According to r2SCAN+rVV10, W2Nb2S4Te3Se (Pm) (remark: doubtful: the cell and its end members may not have kept one structure) has an E_mix (ref. WNbS₂Se₂ and WNbS₂Te₂, both R3m) of -3.920 meV/atom.